Calculated properties

Formula  Symmetry  Functional  Lowest zone-centre optic mode frequency (negative when imaginary) [cm⁻¹]
Ag<sub>2</sub>CuMg<sub>3</sub>Y<sub>3</sub>  P-62m, No. 189  PET-MAD-S 1.6 (machine-learned potential)  74.61
Hg<sub>3</sub>Se<sub>2</sub>Te<sub>3</sub>Zn<sub>2</sub>  Imm2, No. 44  PET-OMat-S (machine-learned potential)  16.58